Simulation summary

r2SCAN+U predicts that BaCoF6 [R-3m, #166] has a theoretical Eg of 2.16 eV.

DFT-r2SCAN gives TmMn6Fe6 [Cm, #8] an average volume per atom of 13.8 Å^3/atom.

DFT-r2SCAN predicts that LuOs2 [Fd-3m] has a shear elastic modulus of 39.9 GPa and a Young's modulus of 113 GPa.

r2SCAN+rVV10 gives PbAl2O4 [Ama2, #40] a total magnetic moment per atom of 0.00 μB/atom.